Calculated properties

Hf<sub>0.5</sub>Zr<sub>0.5</sub>O<sub>2</sub> (polar orthorhombic, No. 29) doped with Lu and Nb on 12.5% and 12.5% of the cation sites respectively, 0 GPa, Hf<sub>12</sub>Zr<sub>12</sub>Lu<sub>4</sub>Nb<sub>4</sub>O<sub>64</sub> quasirandom supercell, single configuration by HSE06 hybrid DFT (remark: not checked against measurements) → mean optical permittivity 4.63
tetragonal (P42/nmc) HfO2 with Ti on 12.5% of the cation sites, clamped to the polar phase's (111) plane at 0% biaxial strain, in its own lowest orientation, one quasi-random Hf28Ti4O64 cell by r²SCAN+rVV10 (remark: not checked against measurements; the tetragonal cell is distorted, and is tetragonal only on average) → mean optical permittivity 4.88
polar orthorhombic (Pca21) Hf0.5Zr0.5O2 with Ho on 6.25% of the cation sites and compensating vacancies on 1.56% of the O sites, stress-free, one quasi-random Hf15Zr15Ho2O63 cell by HSE06 hybrid DFT (remark: not checked against measurements) → mean optical permittivity 4.49
t-phase ZrO<sub>2</sub> (P42/nmc) with 3.12% Ba (cation-site basis) and 1.56% compensating O vacancies (O-site basis), lattice-matched to the polar phase's (111) plane under -2% biaxial strain, own minimum-energy orientation, cation disorder from a single Zr<sub>31</sub>BaO<sub>63</sub> SQS by DFT (PBEsol) (remark: not checked against measurements; the tetragonal cell is distorted, and is tetragonal only on average) → mean optical permittivity 5.47
t-phase HfO<sub>2</sub> (P42/nmc) with 9.38% Sr (cation-site basis) and 4.69% compensating O vacancies (O-site basis), 0 GPa, Hf<sub>29</sub>Sr<sub>3</sub>O<sub>61</sub> quasirandom supercell, single configuration by DFT-LDA (remark: not checked against measurements; the tetragonal cell is distorted, and is tetragonal only on average) → mean optical permittivity 4.98
Nd-doped monoclinic Hf<sub>0.5</sub>Zr<sub>0.5</sub>O<sub>2</sub> (P21/c) with Nd on 18.8% of cation sites and charge-compensating vacancies on 4.69% of O sites, 0 GPa, Hf<sub>13</sub>Zr<sub>13</sub>Nd<sub>6</sub>O<sub>61</sub> quasirandom supercell, single configuration by r2SCAN meta-GGA (remark: not checked against measurements; a more distorted form of the stress-free monoclinic phase is lower) → mean optical permittivity 4.55
t-phase HfO<sub>2</sub> (P42/nmc) with 3.12% Ca (cation-site basis) and 1.56% compensating O vacancies (O-site basis), lattice-matched to the polar phase's (001) plane under -3% biaxial strain, own minimum-energy orientation, cation disorder from a single Hf<sub>31</sub>CaO<sub>63</sub> SQS by DFT (PBEsol) (remark: not checked against measurements) → mean optical permittivity 5.12
monoclinic (P21/c) ZrO<sub>2</sub> with Y on 6.25% of cation sites and F on 3.12% of anion sites, 0 GPa, Zr<sub>30</sub>Y<sub>2</sub>O<sub>62</sub>F<sub>2</sub> quasirandom supercell, single configuration by HSE06 hybrid DFT (remark: not checked against measurements) → mean optical permittivity 4.41
oxygen-deficient tetragonal ZrO<sub>2</sub> (P42/nmc), 6.25% of O sites vacant with no charge compensation, σ = 0, Zr<sub>32</sub>O<sub>60</sub> supercell by DFT (PBEsol) (remark: not checked against measurements) → mean optical permittivity 7.09
P42/nmc HfO<sub>2</sub> with 50 cation% Zr layered plane by plane into adjacent cation planes normal to the polar phase's b-axis, σ = 0, Hf<sub>16</sub>Zr<sub>16</sub>O<sub>64</sub> supercell by DFT-LDA (remark: not checked against measurements) → mean optical permittivity 5.41
P42/nmc tetragonal HfO<sub>2</sub>:(V,N), V on 6.25% of cation sites, N on 3.12% of anion sites, 0 GPa, Hf<sub>30</sub>V<sub>2</sub>O<sub>62</sub>N<sub>2</sub> quasirandom supercell, single configuration by DFT (PBEsol) (remark: not checked against measurements; the tetragonal cell is distorted, and is tetragonal only on average) → mean optical permittivity 5.41
monoclinic (P21/c) Hf<sub>0.5</sub>Zr<sub>0.5</sub>O<sub>2</sub> with La on 3.12% and Sc on 3.12% of cation sites and compensating vacancies on 1.56% of O sites, 0 GPa, Hf<sub>15</sub>Zr<sub>15</sub>LaScO<sub>63</sub> quasirandom supercell, single configuration by r²SCAN+rVV10 (remark: not checked against measurements) → mean optical permittivity 4.71
(La, Ta)-codoped t-Hf<sub>0.5</sub>Zr<sub>0.5</sub>O<sub>2</sub> (P42/nmc) with dopants on 6.25% and 6.25% of cation sites, respectively, lattice-matched to the polar phase's (001) plane under 0% biaxial strain, own minimum-energy orientation, cation disorder from a single Hf<sub>14</sub>Zr<sub>14</sub>La<sub>2</sub>Ta<sub>2</sub>O<sub>64</sub> SQS by DFT-LDA (remark: not checked against measurements) → mean optical permittivity 5.38
ZrO<sub>2</sub> (polar orthorhombic, No. 29) doped with Ca and Mo on 3.12% and 3.12% of the cation sites respectively, 0 GPa, Zr<sub>30</sub>CaMoO<sub>64</sub> quasirandom supercell, single configuration by DFT (PBEsol) (remark: not checked against measurements) → mean optical permittivity 5.62
Gd–Ti co-doped polar o-phase ZrO<sub>2</sub> (Pca2_1) with Gd on 6.25% and Ti on 3.12% of cation sites, compensated by vacancies on 1.56% of O sites, 0 GPa, Zr<sub>29</sub>Gd<sub>2</sub>TiO<sub>63</sub> quasirandom supercell, single configuration by DFT-LDA (remark: not checked against measurements) → mean optical permittivity 5.47
Y–Gd co-doped polar o-phase HfO<sub>2</sub> (Pca2_1) with Y on 6.25% and Gd on 6.25% of cation sites, compensated by vacancies on 3.12% of O sites, 0 GPa, Hf<sub>28</sub>Y<sub>2</sub>Gd<sub>2</sub>O<sub>62</sub> quasirandom supercell, single configuration by HSE06 hybrid DFT (remark: not checked against measurements) → mean optical permittivity 4.30